First-principles data

compound, space group, functional, average volume per atom [Å³ per atom]
niobium tantalum carbide (NbTaC₂), No. 123, PBE, 11.2